formula, method, remark, bond dissociation energy D_0 [eV]
gas-phase dissociation Ge(NMe2)2 → Ge(NMe2) + NMe2, r2SCAN-D4//ωB97X-D3(BJ), not checked against measurements, 2.68
the gas-phase dissociation W(iPr)F5 → W(iPr)F4 + F, PBE0-D3(BJ)//ωB97X-D3(BJ), not checked against measurements, 4.23